Calculated properties

formula & space group & case & theory & remark & lowest optical-branch frequency at the BZ center (negative for an imaginary mode) [cm-1] \\
\hline
CCl$_3$F$_3$Si & C2/m & 6 GPa & rVV10 & - & -29.76 \\
AuAg$_4$Zn$_4$ & I4/mmm & - & DFT-PBEsol & - & 48.51 \\
Mo3Co4Sn2 & P-3m1 & - & PET-OMat-S (machine-learned potential) & - & 74.90 \\
Pb2Sn2STe3 & Pmmm & - & PET-OMAD-S (machine-learned potential) & - & -81.90 \\
Sb$_3$Se$_4$ & P6$_3$/m & - & PET-OMat-S (machine-learned potential) & - & -34.39 \\
Ca$_2$CoPt$_3$ & R-3m & - & MACE-MPA-0 (machine-learned potential) & not the ground state & 76.15 \\
ordered TiFeRhIn$_{0.5}$Al$_{0.5}$ & P-4m2 & - & DFT (r2SCAN) & - & 140.6 \\
MgCuO2 & I4mm & - & rev-vdW-DF2 & - & 72.70 \\
ordered Cs$_{0.5}$K$_{0.5}$ZnBi & P-3m1 & - & DFT-PBEsol & - & 31.80 \\
CoPd$_4$Ni$_2$Cu & P4mm & - & DFT-PBEsol & - & 68.97 \\
Ir$_7$Pb & Fm-3m & - & PET-OMAD-S (machine-learned potential) & - & 79.75 \\
TaCuAl & Imma & - & hybrid DFT (HSE06) & - & 116.8 \\